DFT results

[GGA-PBE] W2MoCrN4 (Cm), (0 1 0) slab, 5.7 Å thick (remark: doubtful): work function = 4.18 eV
[GGA-PBEsol] TlSbSn2O6 (Amm2), (0 1 0) slab, 5.8 Å thick: electron affinity = 3.00 eV
[rSCAN] SrCaZr2Nb4O16 (C2) (remark: doubtful: it includes the strain energy of another functional's geometry): formation energy = -3.28 eV/atom
[GGA-PBEsol] BaSrTi2O6 (Fm-3m): formation energy = -3.27 eV/atom
[GLLB-SC] BeZnS2 (R3m), (11-20) slab, 3.6 Å thick: computed band gap = 6.26 eV
[GGA-PBEsol] GST-225 (Cm), (0 1 0) slab, 6.0 Å thick: ionization potential = 4.39 eV
[PBE+D3(BJ)] MoAsI (R3m), two-dimensional crystal, 3 layers thick: mean distance to the nearest neighbour = 2.628 Å, height between the outermost atoms = 16.37 Å, mean spacing of the layers = 6.387 Å
[LDA] Ni2GeSi (Pmc21), (0 1 0) slab, 5.7 Å thick: density of states within about 0.2 eV of the Fermi level = 0.665 states/eV per atom
[MACE-MPA-0 (machine-learned potential)] Zr3VN4 (Cmmm): bulk modulus = 213 GPa
[r2SCAN+D3(BJ)] K6Si2O7 (P21/c), neutral K vacancy (site 1 of 3), 30-atom cell: computed widest gap near the Fermi level = 4.253 eV, computed gap between filled and empty levels = 0.000 eV
[r²SCAN] In2GaAlP4 (P3m1), (11-20) slab, 10.1 Å thick: surface energy = 0.67 J/m2
[PET-OMat-S (machine-learned potential)] rock salt strontium telluride (Fm-3m), neutral V_Sr center, 32-atom supercell, Te-rich conditions: formation energy = 1.89 eV